First-principles data

r²SCAN+SOC run on tetragonal PdCuIn₄ (I422) (remark: doubtful) finished: near-Fermi-level density of states (DOS, window half-width ≈ 0.2 eV) = 0.367 states/eV per atom
DFT-PBEsol run on tetragonal AuAg₄ (I4/mmm) finished: near-Fermi-level density of states (DOS, window half-width ≈ 0.2 eV) = 0.245 states/eV per atom
optB86b-vdW run on (10-10)-oriented trigonal Ti₂NbRu₆Al₃ surface (P-3m1), 11.1 Å film finished: near-Fermi-level density of states (DOS, window half-width ≈ 0.2 eV) = 0.471 states/eV per atom
DFT-HSE06 run on (110)-oriented tetragonal ordered NbW₀.₅Mo₀.₅ surface (P4/mmm), 6.8 Å film finished: near-Fermi-level density of states (DOS, window half-width ≈ 0.2 eV) = 0.818 states/eV per atom
DFT-PBEsol run on (010)-oriented monoclinic CuIn₃ surface (P2₁/m), 15.8 Å film finished: near-Fermi-level density of states (DOS, window half-width ≈ 0.2 eV) = 0.410 states/eV per atom
HSEsol run on (100)-oriented tetragonal BaAu₂InSn surface (I-4m2), 4.6 Å film (remark: doubtful) finished: near-Fermi-level density of states (DOS, window half-width ≈ 0.2 eV) = 0.461 states/eV per atom
DFT (LDA) run on (010)-oriented monoclinic Pd₅Se surface (C2/m), 8.7 Å film finished: near-Fermi-level density of states (DOS, window half-width ≈ 0.2 eV) = 0.967 states/eV per atom
rev-vdW-DF2 run on (001)-oriented tetragonal Ti₃Pd₄ surface (I4/mmm), 10.2 Å film finished: near-Fermi-level density of states (DOS, window half-width ≈ 0.2 eV) = 1.204 states/eV per atom
DFT-r2SCAN run on (111)-oriented L12 Fe₃Ni surface, 6.0 Å film finished: near-Fermi-level density of states (DOS, window half-width ≈ 0.2 eV) = 1.010 states/eV per atom, spin polarization ratio near the Fermi energy = -76.12 %, largest local magnetic moment (spin contribution) = 2.984 μB
TM run on Rb2CrCl4 (I4/mmm), (001) surface, 7.9 Å film finished: near-Fermi-level density of states (DOS, window half-width ≈ 0.2 eV) = 0.118 states/eV per atom, spin polarization ratio near the Fermi energy = 100 %, largest local magnetic moment (spin contribution) = 3.712 μB
DFT-PBEsol run on VPt₃, (001) surface slab, about 9 Å thick ({0001} on the underlying hexagonal axes), with Rh for the outermost Pt finished: near-Fermi-level density of states (DOS, window half-width ≈ 0.2 eV) = 1.201 states/eV per atom
r²SCAN+SOC run on (100)-oriented tetragonal HfPt₇ surface (I4/mmm), 3.9 Å film finished: near-Fermi-level density of states (DOS, window half-width ≈ 0.2 eV) = 1.065 states/eV per atom
SCAN+rVV10 run on (100)-oriented tetragonal FePt₂Ga surface (I4/mmm), 3.9 Å film finished: near-Fermi-level density of states (DOS, window half-width ≈ 0.2 eV) = 0.748 states/eV per atom, largest local magnetic moment (spin contribution) = 3.427 μB
DFT-r2SCAN run on TaNb3Mo (P-1), (010) surface, 10.3 Å film finished: near-Fermi-level density of states (DOS, window half-width ≈ 0.2 eV) = 1.003 states/eV per atom
DFT (LDA) run on (001)-oriented monoclinic Zr₂Nb₂C₃ surface (C2/m), 5.3 Å film finished: near-Fermi-level density of states (DOS, window half-width ≈ 0.2 eV) = 0.812 states/eV per atom
BEEF-vdW run on Al2Cu (P21/m), (010) surface, 5.6 Å film finished: near-Fermi-level density of states (DOS, window half-width ≈ 0.2 eV) = 0.384 states/eV per atom
HSE12s run on hexagonal Hf₃Rh₂NiGa₃ (P-62m) finished: near-Fermi-level density of states (DOS, window half-width ≈ 0.2 eV) = 0.386 states/eV per atom
DFT-PBEsol run on (010)-oriented orthorhombic CuPS surface (Pnma), 8.8 Å film finished: near-Fermi-level density of states (DOS, window half-width ≈ 0.2 eV) = 0.363 states/eV per atom
HSE12s run on rhombohedral ordered Zr₀.₇₅Ti₀.₂₅Te₂ (R-3m), two-dimensional structure, 3 layers (remark: doubtful) finished: near-Fermi-level density of states (DOS, window half-width ≈ 0.2 eV) = 0.135 states/eV per atom
DFT-r2SCAN run on (10-10)-oriented trigonal Sc₂Rh₃Ga surface (P-3m1), 3.8 Å film finished: near-Fermi-level density of states (DOS, window half-width ≈ 0.2 eV) = 0.433 states/eV per atom
DFT-PBEsol run on MgAg₂Cu, (100) surface slab, about 10 Å thick ({110} on the underlying tetragonal axes), with Au for the outermost Ag finished: near-Fermi-level density of states (DOS, window half-width ≈ 0.2 eV) = 0.347 states/eV per atom
optPBE-vdW run on monoclinic TiAg₂Cu₃Al₄ (Cm) finished: near-Fermi-level density of states (DOS, window half-width ≈ 0.2 eV) = 0.540 states/eV per atom
DFT-HSE06 run on Ca₂Mg₂Cu, (11-20) surface slab, about 8 Å thick (on the ordered crystal's own axes), with Ba for the outermost Ca (remark: doubtful) finished: near-Fermi-level density of states (DOS, window half-width ≈ 0.2 eV) = 0.675 states/eV per atom
DFT (LDA) run on WTiSi2 (Pmn21), (100) surface, 4.0 Å film finished: near-Fermi-level density of states (DOS, window half-width ≈ 0.2 eV) = 0.901 states/eV per atom
DFT-HSE06 run on Sr₂Ni₃, (110) surface slab, about 9 Å thick, with Ca for the outermost Sr finished: near-Fermi-level density of states (DOS, window half-width ≈ 0.2 eV) = 0.484 states/eV per atom
DFT-PBEsol run on (001)-oriented monoclinic Co₂PdNi₆ surface (C2/m), 14.2 Å film finished: near-Fermi-level density of states (DOS, window half-width ≈ 0.2 eV) = 1.369 states/eV per atom, spin polarization ratio near the Fermi energy = -76.45 %, largest local magnetic moment (spin contribution) = 1.850 μB
DFT-HSE06 run on Y2PtTe, (11-20) film, about 12 Å thick (on the ordered crystal's own axes) (remark: doubtful: the average over energy may be far from the value at the Fermi level itself, and can even change the other way) finished: near-Fermi-level density of states (DOS, window half-width ≈ 0.2 eV) = 0.266 states/eV per atom
DFT-PBEsol run on (100)-oriented tetragonal Mg₄PtCu surface (I422), 9.6 Å film finished: near-Fermi-level density of states (DOS, window half-width ≈ 0.2 eV) = 0.423 states/eV per atom
optB88-vdW run on ZrTiAg, (101) surface slab, about 10 Å thick finished: near-Fermi-level density of states (DOS, window half-width ≈ 0.2 eV) = 1.273 states/eV per atom
DFT-HSE06 run on (110)-oriented tetragonal MgSc₃Au₂ surface (P4/mmm), 9.7 Å film finished: near-Fermi-level density of states (DOS, window half-width ≈ 0.2 eV) = 0.660 states/eV per atom
HSE06+D3(BJ) run on monoclinic ScHfTe₄ (P2/m), two-dimensional structure, 3 layers finished: near-Fermi-level density of states (DOS, window half-width ≈ 0.2 eV) = 0.297 states/eV per atom
r²SCAN+rVV10 run on Ti2Mo6Al (C2/m) finished: near-Fermi-level density of states (DOS, window half-width ≈ 0.2 eV) = 0.748 states/eV per atom